DFT results

crystal; space group; case; functional; lowest q = 0 optical phonon frequency ν_opt (minus sign if imaginary) [cm-1]
orthorhombic NiCoF4; Cmmm, No. 65; -; MACE-MPA-0 (machine-learned potential); 65.60
WC-type molybdenum mononitride; -; +1% strain applied along the [1-100] axis; r²SCAN; 485.6